compound; space group; case; theory; total energy per atom referenced to zero strain [meV per atom]; mean in-plane stress (negative in compression) [GPa]
FeNi3B3; Cc; -0.8% biaxial strain in the (001) plane; SevenNet-l3i5 (machine-learned potential); 1.433; -3.377